Computed values

PaOSe [P4/nmm] | r2SCAN meta-GGA | average volume per atom: 18.2 Å^3/atom
Ir2LaSiAs [P4/nmm] | r2SCAN meta-GGA | D_calc: 11.46 g cm⁻³ | E_compound − E_competing phases: 69 meV atom⁻¹ | cohesion energy: 6.16 eV/atom | total DOS at the Fermi energy: 0.32 per eV per atom
SnCuNi3Tb [R3m] | r2SCAN meta-GGA | D_calc: 9.81 g cm⁻³ | E_compound − E_competing phases: 49 meV atom⁻¹ | total DOS at the Fermi energy: 0.66 per eV per atom
LiBe3AlO5 [P3m1] | r2SCAN meta-GGA | formation energy: -2.95 eV/atom
Na-doped SnS (10^18.5 cm⁻³) grown at 280 °C with an anion share of 1 | HSE (33% exact exchange) | acceptor binding energy: 0.00140 eV
InAlO3 [R3c] | r2SCAN+U, scaled to measurement | E(²E) of Mn⁴⁺ from r2SCAN+U: 1.81 eV
A15 trimolybdenum silicide(221) surface | r2SCAN meta-GGA | surface energy γ: 3.04 J m-2
YCoO3 [P21/m] | r2SCAN+U | magnetic moment per atom: 0.00 μ_B/atom
β-GeSe2 [P21/c] | optB86b-vdW | D_calc: 4.40 g cm⁻³ | E_compound − E_competing phases: -8 meV atom⁻¹ [lab value: density = 4.39 g/cm³ (layered, α-GeS2 type)]
CsCaPO4 (cesium calcium phosphate) [R3] | r2SCAN+rVV10 | formation energy: -2.83 eV/atom
Cu3NbTe2S2 [Cmm2] | r2SCAN meta-GGA | average volume per atom: 23.5 Å^3/atom
MoMg6H12 [R-3] | r2SCAN+rVV10 | average volume per atom: 9.0 Å^3/atom
HfO2: the (−111) surface of monoclinic HfO2 with 1 N, 1 O and 2 H added, structure 5c33ff | r2SCAN meta-GGA | ΔE vs. initial structure: -5.16 eV
Pt Σ5(210) grain boundary with two Bi atoms | PBE | grain boundary energy per unit area: -0.158 J m-2 | solute segregation energy: -1.20 eV per solute
GaInHgS4 [I-4] | r2SCAN meta-GGA | average volume per atom: 24.9 Å^3/atom
Li2HfCl6 [P-31m] | r2SCAN+rVV10 | D_calc: 3.54 g cm⁻³ | E_compound − E_competing phases: 27 meV atom⁻¹ | cohesion energy: 4.13 eV/atom
SrCCl [P-3m1], (0001) surface | r2SCAN+rVV10 | surface energy γ: 0.07 J m-2
WUO6 [Amm2] | HSE06 hybrid DFT | calculated band gap E_g: 3.33 eV
Bi2YCs3 [Ibam] | r2SCAN+rVV10 | D_calc: 4.89 g cm⁻³ | E_compound − E_competing phases: 10 meV atom⁻¹ | cohesion energy: 2.69 eV/atom
Al2O3: α-Al2O3 with 1 F and 2 O added, in charge state −1, structure 1a4657 | PBEsol | ΔE vs. initial structure: -0.52 eV
Ge(111) with mixed As/CN/P termination (1/3 ML each) under +0.5% strain | r2SCAN | ionization potential (IP): 6.81 eV | electron affinity: 6.57 eV
SnRb2TeO6 [P-1] | r2SCAN meta-GGA | self-trapped hole (STH) binding energy: 1.18 eV | self-trapped hole level depth: 2.64 eV
KTl2InCl4 [Imm2] | HSE06 hybrid DFT | calculated band gap E_g: 1.96 eV
YbRhIn2 [Cmcm], (010) surface | RPBE | ΔE_CH3* (RPBE): 0.84 eV | E_ads(C) from RPBE: 3.38 eV | ΔE_C* − ΔE_CH3* from RPBE: 2.53 eV